r2SCAN on HSE06 geometries gives Pd on Zr's site in monoclinic ZrO2 (space group P21/c) (charge -3, spin 1/2, about C1 symmetry, nucleus: Zr with 7 O at 1.96 to 2.31 Å, 3.69 Å from the atom with the most spin) (remark: not checked against measurements) a quadrupolar coupling constant of ⁹¹Zr of 24.7 MHz.

DD-PBE0 on HSE06 geometries predicts that a substitutional N impurity at the O site adjacent to a substitutional Ta impurity at the Hf site (N_O–Ta_Hf) in ordered Hf0.5Zr0.5O2 (space group Pc) (polar orthorhombic phase, Hf and Zr in alternate (001) planes, charge -1, spin 1/2, on the O site with 2 Hf and 2 Zr at a mean 2.19 Å, about C1 symmetry, nucleus: Zr with 7 O at 2.04 to 2.25 Å, 3.46 Å from the atom with the most spin) (remark: not checked against measurements) has a quadrupolar coupling constant of ⁹¹Zr of -17.4 MHz.